First-principles data

- Mg6GeO8 in Fm-3m, interstitial O: HSE06 double donor level (+2/+1) above Ev 0.85 eV, double donor level (+2/+1) below Ec 5.33 eV, donor level (+1/0) above Ev 1.37 eV, donor level (+1/0) below Ec 4.81 eV, acceptor level (0/-1) above Ev 4.60 eV, acceptor level (0/-1) below Ec 1.58 eV
- Au1 Ba1 Sr1 in #12: r2SCAN+rVV10 bulk interlayer spacing 7.37 Å, closest atomic contact between neighboring layers 4.64 Å
- S3 Sr2 Zn1 in #62, antisite Zn on the Sr sublattice, site 4c at 0.24 0.25 0.96: r2SCAN with HSE06 band edges (remark: further charges may be stable) no-phonon line energy for hole trapping by the defect in charge state -1 2.79 eV, structural relaxation energy after a defect of charge -1 captures a hole 0.56 eV, ⟨ħω⟩ (h⁺ capture, initial q = -1) 33 meV, classical barrier for nonradiative hole capture in charge state -1 2.23 eV, luminescence band maximum for radiative capture of a hole by the defect with charge -1 2.23 eV, emission FWHM at 300 K for hole capture in charge state -1 0.43 eV
- monoclinic hafnium molybdate in #15, neutral Mo monovacancy, Mo-rich: r²SCAN energy of formation 11.77 eV
- Ag2Al2TeSe3 in C2, Ag vacancy: HSE06 acceptor level (0/-1) above Ev 0.09 eV, acceptor level (0/-1) below Ec 2.10 eV
- As1 O8 Sc2 V1 in #119, neutral vanadium monovacancy, V-rich: r²SCAN formation energy before relaxation 16.84 eV, total moment difference (final − initial) 1 μB
- Ni2 Sc3 Si3 in #63, neutral Ni monovacancy, Ni-rich: r²SCAN energy of formation 2.20 eV
- barium fluorogermanate in #166, As dopant on a Ge site: r2SCAN with HSE06 band edges transition level (+1/-1) above Ev 5.25 eV, transition level (+1/-1) below Ec 3.31 eV
- Cd0.25Zn0.75SnAs2 in #122, random mixed crystal: r2SCAN+rVV10 ΔHf -0.23 eV per atom
- BaZnMnF6 in P312, (11-20) surface, ending in F over F and F, from the bulk band edges: r2SCAN+U ionization energy 5.86 eV
- tetragonal scheelite bismuth orthovanadate, Cr dopant on a vanadium site: r2SCAN with HSE06 band edges emission FWHM at 300 K for hole capture in charge state 0 0.59 eV
- zircon-type lutetium vanadate, native vanadium interstitial: r2SCAN with HSE06 band edges double donor level (+2/+1) above Ev 3.33 eV, double donor level (+2/+1) below Ec 1.14 eV
- La1 Rh3 Si2 in #191, (11-21) facet, half a layer of Rh termination above LaRh2Si2: r²SCAN surface energy 1.59 J/m^2
- gadolinium scandium oxide in #194, (10-10) facet, ScO2 termination above Gd2O2, from the bulk band edges: HSE06 electron affinity (EA) 1.64 eV
- rhombohedral bismuth iodide in #148, interstitial Cu atom: r2SCAN+rVV10 with HSE06 band edges (remark: further charges may be stable) no. of unpaired electrons for defect charge +2 1, no. of unpaired electrons for defect charge +1 0.00, no. of unpaired electrons for defect charge -1 0.00
- Ti3Zn3N in Fd-3m, (100) surface, ending in half a plane of Ti over Ti: r²SCAN γ_avg 2.23 J/m^2, average tensile surface stress (τ11 + τ22)/2 0.2 N/m
- chalcopyrite-type ZGP, P monovacancy: r2SCAN with HSE06 band edges (remark: further charges may be stable) no. of unpaired electrons for defect charge 0 1, no. of unpaired electrons for defect charge -1 0.00
- Sr3MgGe2 in Ibam, (010) surface, ending in Sr over Ge, from the bulk band edges: HSE06 electron affinity (EA) 1.75 eV
- romarchite (stannous oxide), K–In complex (K_Sn–In_Sn): HSE06 pairing energy for In_Sn⁻¹ + K_Sn⁻¹ + 2 h⁺ -> (In_Sn–K_Sn)⁰ (positive if bound) 0.14 eV, pairing energy for In_Sn⁻¹ + K_Sn⁻¹ -> (In_Sn–K_Sn)⁻² (positive if bound) -0.13 eV
- Ba4 O1 Sn2 in #11, (110) facet, Ba termination above Ba and Sn: r²SCAN vertical relaxation of surface barium (negative towards the centre of the slab) -0.26 Å
- β-magnesium pyrovanadate, F dopant on an O site, site 2i at 0.13 0.46 0.79, in the growth that favours it most: r2SCAN with HSE06 band edges formation energy at the VBM for charge state +1 -2.44 eV, formation energy at the VBM for charge state 0 0.35 eV, formation energy at the VBM for charge state -1 4.52 eV
- alpha-diplatinum silicide, dilute Au dopant: r²SCAN (remark: it replaces Pt) ΔH_soln (at solute saturation) 0.60 eV, ΔV 3.0 Å³ per solute atom
- zincblende carborundum, Cu dopant on a C site: HSE06 (remark: further charges may be stable) triple donor level (+3/+2) above Ev 1.17 eV, triple donor level (+3/+2) below Ec 1.06 eV, double donor level (+2/+1) above Ev 1.38 eV, double donor level (+2/+1) below Ec 0.85 eV, donor level (+1/0) above Ev 1.79 eV, donor level (+1/0) below Ec 0.44 eV
- Ba1 F10 Zr2 in #15, (11-2) facet, F (out of 3 F) termination above 2 F, 2 F (out of 3 F) and F, from the bulk band edges: HSE06 ionization energy 11.45 eV